First-principles data

formula & space group & functional & formation energy [eV per atom] \\
\hline
WZn3As4 & P1 & r2SCAN+rVV10 & -0.1 \\
NaSrNbVO$_6$ & I4$_1$22 & r2SCAN meta-GGA & -2.9 \\
KCoO$_2$ & I$\bar{4}$2d & HSE06 hybrid DFT & -1.4 \\
chlorine cyanide & Pmmn & r2SCAN meta-GGA & 0.3 \\
ScBe$_4$C$_2$N & R$\bar{3}$m & r2SCAN meta-GGA & -0.6 \\
Sc$_3$WO$_6$ & R$\bar{3}$ & r2SCAN+U & -3.3 \\
Ba$_2$GeO$_3$ & P2$_1$/c & r2SCAN meta-GGA & -2.5 \\
Mg2CoSe3 & P-3m1 & r2SCAN+rVV10 & -1.0 \\